3C-SiC [F-43m], B on Si's site next to a vacancy of Si, 3C polytype, charge -1, spin 1, about Cs symmetry, nucleus: Si with 4 C at 1.85 to 1.90 Å, 3.72 Å from the atom with the most spin, mean of 4 alike by PBEsol on HSE06 geometries (remark: the ground state is unsure; may be spin-contaminated; the isotropic part lacks core polarization) → ²⁹Si isotropic hf coupling (Axx + Ayy + Azz)/3 10.0 MHz, axial component b of the ²⁹Si hyperfine tensor (A∥ = a + 2b) 0.13 MHz
diamond cubic Si, complex of S at a substitutional site and In at a substitutional site, charge 0, spin 1/2, about C3v symmetry, nucleus: Si with 4 Si at 2.35 to 2.36 Å, 3.86 Å from the atom with the most spin, mean of 3 alike by r2SCAN on HSE06 geometries (remark: probably depends on the cell's size; the isotropic part lacks core polarization) → ²⁹Si isotropic hf coupling (Axx + Ayy + Azz)/3 -13.9 MHz, axial component b of the ²⁹Si hyperfine tensor (A∥ = a + 2b) -0.74 MHz